- reaction Ni(cyclo[C(CHCH3)CHCHCHCH])(EtCp)* → Ni(EtCp)* + cyclo[C(CHCH3)CHCHCHCH]* on Si-terminated NiSi2(111): RPBE//rev-vdW-DF2 (remark: this method puts whole depositions too far uphill) reaction energy (each species adsorbed separately) -1.83 eV
- SiCl3I* → SiCl2I* + Cl* on the Si-terminated NbSi2(10-12) surface: optB88-vdW//rev-vdW-DF2 (remark: not checked against measurements) reaction energy (each species adsorbed separately) -1.31 eV
- methylated amorphous SiO2 (a model of SiOCH), with 2.8 Si-CH3 and 1.4 OH per nm², reaction O-H* + AlCl3 → O-AlCl2* + HCl, 1.45 nm² cell: ωB97M-V//r²SCAN+rVV10 with a CCSD(T) cluster correction (remark: not checked against measurements; one patch of a glass that a learned potential made; the slab may have a lower form) reaction energy (from the separated reactants to the adsorbed products) -0.77 eV, reaction energy (from the separated reactants to the separated products) -0.35 eV, desorption energy of the gaseous product 0.42 eV
- elementary step CHCC* + * → CCC* + H* on Ru(10-15): rev-vdW-DF2 (remark: not checked against measurements) reaction energy (each species adsorbed separately) 0.32 eV